First-principles data

We ran DFT (r2SCAN) on orthorhombic Ca$_{2}$GaO$_{5}$Rh (#36) (remark: signs depend on the cell's orientation) and found that its piezoelectric strain coefficient (d15) is 15.0 pC/N, its piezoelectric strain coefficient (d24) is 2.6 pC/N, its piezoelectric strain coefficient (d31) is -0.3 pC/N, its piezoelectric strain coefficient (d32) is -5.8 pC/N and its piezoelectric strain coefficient (d33) is 20.0 pC/N. When triclinic NbP$_{2}$S$_{6}$ (#1) is calculated with r2SCAN+rVV10 and HSE06 (remark: signs depend on the cell's orientation), the piezoelectric strain coefficient (d21) is -0.7 pC/N, the piezoelectric strain coefficient (d22) is 1.5 pC/N, the piezoelectric strain coefficient (d23) is 1.3 pC/N, the piezoelectric strain coefficient (d24) is 4.3 pC/N, the piezoelectric strain coefficient (d25) is -5.8 pC/N and the piezoelectric strain coefficient (d26) is 1.5 pC/N. We ran r2SCAN+rVV10 and r2SCAN on orthorhombic CH$_{5}$FO$_{4}$PSc (#19) (remark: signs depend on the cell's orientation) and found that its piezoelectric strain coefficient (d14) is -1.3 pC/N, its piezoelectric strain coefficient (d25) is -6.0 pC/N and its piezoelectric strain coefficient (d36) is -4.0 pC/N. We ran DFT (r2SCAN) on CaSc2TiO6 (R3) (remark: signs depend on the cell's orientation) and found that its piezoelectric strain coefficient (d11) is -3.4 pC/N, its piezoelectric strain coefficient (d14) is 2.6 pC/N, its piezoelectric strain coefficient (d15) is -4.1 pC/N, its piezoelectric strain coefficient (d22) is -0.6 pC/N, its piezoelectric strain coefficient (d31) is -1.0 pC/N and its piezoelectric strain coefficient (d33) is 0.3 pC/N.